First-principles data

Crystal, System, Functional, Remark, Result
"Co (0001), bare", "reaction [C5H7O2]* + MoO2Cl2 → Cl* + [C5H7O2]MoO2Cl* at a full inhibitor layer of acetylacetone (enol) (bound by Hacac → C5H7O2* + ½ H2; 2.7 per nm²), cell footprint 1.47 nm²", rev-vdW-DF2//r2SCAN+rVV10, "not checked against measurements; a structure isn't fully relaxed; from a constrained structure, not a true saddle", "transition-state level, with the zero of energy at the separated reactants 0.05 eV"
clean InP(110) slab, "Hf atom (in Cl3Hf; bonded to 3 Cl, and to P of the surface) of the adsorbed product of the step HfCl4 → HfCl3* + Cl*, θ = 0.68 nm⁻²", r2SCAN on r2SCAN+rVV10 geometries, the product may have lower forms, ground-state q_Bader(Hf) 2.17 e